Computed values

We ran r2SCAN+rVV10 on TlLa2AgS4 [Cmcm] and found that its La NQCC (absolute value) is 15.3 MHz and its highest La NQR frequency is 3.17 MHz.